Calculated properties

Task: estimate the HSE06 at r2SCAN's lattice result for C on the O site complexed with Ta on the Hf site in baddeleyite-type hafnium oxide (charge -2, at a 4-fold site of O, C1 symmetry).
Answer: d(C–Ta) at the defect 2.032 Å